First-principles data

RuPd5 in P-62m, +3% uniaxial strain along [11-20], other dimensions held | LDA | near-Fermi-level density of states (DOS, window half-width ≈ 0.2 eV) 2.024 states/eV per atom
TiNbN2 in Pmm2 | r2SCAN | atomic volume 10 Å^3/atom
AgCd2GaTe4 in I-42m, No. 121 | mBJ | calculated band gap 1.4 eV
TaNi6Zn in P-6m2, No. 187 | r2SCAN+rVV10 | atomic volume 11 Å^3/atom